First-principles data

Formula & Symmetry & Case & Method & Remark & Result \\
\hline
w-AlN(0001) capacitor (W(110) electrodes, shorted, V = 0) & - & single-domain film of 6 cation layers, sharp interfaces, bcc W electrodes strained to the film lattice & TASK on r²SCAN+rVV10 geometries & the same calculation in r2SCAN+rVV10 missed its lab check; the film is so thin that its interfaces distort its middle; includes any change in the interface's bonding & Φ$_{n}$(P away from electrode) − Φ$_{n}$(P toward electrode) -0.92 eV \\
IGZO & R3m & vacancy on O's site, 1 × 10²⁰ cm⁻³ defects of charge +2 on oxygen sites surrounded by 1 Zn and 3 In, ordered structural model, at 300 K within the RTA, phonon scattering by carriers ignored & HSE06 (partly with r²SCAN force constants) + T-matrix and Boltzmann transport & the same calculation in r2SCAN missed its lab check on dopants that give free carriers; the defect's scattering is probably a little low; the real, disordered material conducts heat much less well; a lower structure may have been missed; this charge state may not be the stable one & 50% accumulation frequency of the lattice thermal conductivity 1.5 THz; mean free path below which phonons carry 50% of the heat 220 nm \\
bare (0001)-oriented ruthenium surface & - & C atom (bonded to H and 2 C, and to Ru of the surface; one of 2 alike) of intact adsorbed Mo(C6H6)2, coverage 0.99 × 10¹⁴ cm⁻² & PBEsol ΔSCF on r²SCAN+rVV10 geometries & not checked against measurements; partly dissociated, with a bond stretched by over 18%; at best metastable, as a reacted form is lower & core-level C 1s binding-energy shift (relative to C bonded to H, 2 C and Mo in gaseous Mo(C6H6)2, after adding the adsorbate-free surface's work function) -0.40 eV \\
hydrogenated amorphous silicon carbide (a-SiC:H, 42 at.% H, Si$_{40}$C$_{44}$H$_{60}$ cell) & - & reaction Si-H + NH3 → Si-NH2 + H2 of one molecule with one Si-H bond, at one 1.49 Å bond picked as typical, with the attacked Si bonded to 1 H, 2 C and 1 Si, and the leaving H to 1 Si & transition-state theory on r²SCAN+rVV10 & not checked against measurements; the glass is a bond-switching model; no tunnelling or back reaction & log10 of the pre-exponential factor in s⁻¹ at 25 °C, including the zero-point contribution 13.7; log₁₀ k (k in s⁻¹, from the reactant complex, 400 °C) -2.5; log10 of the reaction rate per bond in s⁻¹ at 400 °C, in equilibrium with the gas at 1 bar -8.3; log10 of the pre-exponential factor in s⁻¹ at 400 °C, including the zero-point contribution 12.4; log₁₀ k (k in s⁻¹, from the reactant complex, 900 °C) 3.5; log10 of the reaction rate per bond in s⁻¹ at 900 °C, in equilibrium with the gas at 1 bar -2.3 \\
wurtzite GaN & P63mc & interstitial H next to interstitial N, charge 0, atom: N with 1 N at 1.44 Å and 2 Ga at 1.86 Å, bonded to the defect's own N & HSE06 ΔSCF on r²SCAN geometries & such values missed their lab check & N 1s core-level shift relative to the perfect crystal -0.11 eV \\
loss of H⁺ from the neutral complex [WO(O$_{2}$)$_{2}$(H$_{2}$O)$_{2}$] to give [WO(O$_{2}$)$_{2}$(OH)(H$_{2}$O)]⁻ in water & - & ligand, in any protonation state: peroxide & ωB97M-V/SMD//B3LYP-D4 with 12 explicit outer waters plus a DLPNO-CCSD(T) correction found without them & the same calculation in ωB97M-V/SMD missed its lab check; the method's mean absolute error on like measurements is 1.9 log units & pKa value at 25 °C 0.2 \\
surface reaction AlH(CH$_{3}$)$_{2}$_ads → Al(CH$_{3}$)$_{2}$_ads + H_ads on RhAl(110), Al/Rh termination & - & - & harmonic transition-state theory on rev-vdW-DF2 & this method missed its lab check on barriers & log10 of the reverse rate coefficient in s⁻¹ per surface site at 300 °C, for unit coverages of the reacting species 13.1; reactive sticking coefficient at 300 °C (log10) 0.0 \\
reaction Ta((CH3)3CN)(N(CH3)2)3(g) + 2 SiH2I2(g) → TaSi2(s) + CH3C(CH2)CH3(g) + 2 CH3NCH2(g) + 2 HCN(g) + 7/2 H2(g) + 4 HI(g) & - & - & ωB97M-V with measured sublimation enthalpies and rev-vdW-DF2's formation energy of the solid & this method missed its lab check & enthalpy of reaction at 298 K 7.60 eV \\
gallium monoarsenide & F$\bar{4}$3m & Ge on As's site at the coherent twin boundary on (111), rotation twin, q = -1 & PBEsol on rescaled r²SCAN geometries (VASP) & not checked against measurements; uncertain by about 0.005 eV from the potential step across the fault & dopant segregation energy at the site closest to the fault plane, taken from the side of the polar fault with the lower dopant energy, negative values meaning segregation is favored 0.015 eV; minimum segregation energy over sites near the planar fault, for the side of the polar fault on which the defect has the lower energy, negative if bound to the fault 0.000 eV \\
interstitial O in a stack of monoclinic HfO2(010) between W(110) electrodes & - & 1.6 Å from the electrode's outer plane at interface 2, 9.4×10¹³ per cm² & DFT-PBEsol & one site in one model & Bader charge transfer from defect to electrode, in electrons gained by the electrode -0.86; net Bader charge of the O atom -1.26 e \\
isolated system of one neutral titanium atom and one neutral vanadium atom & - & lowest-lying state found, central collision (b = 0), energy in the centre-of-mass frame & scalar-relativistic r²SCAN & not checked against measurements; r2SCAN's free Ti atom has a configuration that isn't the lowest in CCSD(T); r2SCAN's free V atom has a configuration that isn't the lowest in CCSD(T) & distance of closest approach at 1 eV 1.478 Å; distance of closest approach at 3 eV 1.415 Å; distance of closest approach at 10 eV 1.289 Å; distance of closest approach at 30 eV 1.118 Å; distance of closest approach at 100 eV 0.894 Å \\
rearranged fluorinated wurtzite ZnO(10$\bar{1}$0) with surface F, after 0.7 O/nm² are each replaced by 2 F & - & lateral cell area of 1.34 nm² & rev-vdW-DF2//r²SCAN+rVV10 & a rebuilt layer, which a real surface needn't reach & surface-modification-induced change in vacuum level relative to the electrostatic potential at the slab center -0.16 eV \\